According to HSE06 + spin-orbit coupling, hexagonal W<sub>2</sub>Se<sub>3</sub>S (P-6m2, #187) has a ratio of a-axis electrical conductivity to relaxation time at 600 K without doping of 0.0055 ×10¹⁸ per Ω m s and a ratio of a-axis electrical conductivity to relaxation time at 900 K without doping of 0.11 ×10¹⁸ per Ω m s.

According to r2SCAN + spin-orbit coupling, BiP5 (P21/m) (remark: The undoped crystal's own electrons and holes change the coefficient by 10 μV/K or more up to 10²⁰ per cm³ at 300 K, up to 10²⁰ at 600 K and up to 10²⁰ at 900 K, and the second set's often at heavier doping and lower temperature too. Those values, of which some even have their sign reversed, hang on the overlap, and on giving electrons and holes the same relaxation time. r2SCAN can close a real gap. HSE06 gives these bands no gap) has a lowest principal conductivity over scattering time at 300 K without doping of 3.4 ×10¹⁸ per Ω m s, a lowest principal conductivity over scattering time at 600 K without doping of 4.7 ×10¹⁸ per Ω m s and a lowest principal conductivity over scattering time at 900 K without doping of 6.1 ×10¹⁸ per Ω m s.